Computed values

Task: estimate the r2SCAN+U result for lanthanum iron borate (#155).
Answer: K_0 174 GPa

Q: What does DFT-r2SCAN give for sodium metazirconate (#15)?
A: The K_0 is 105 GPa.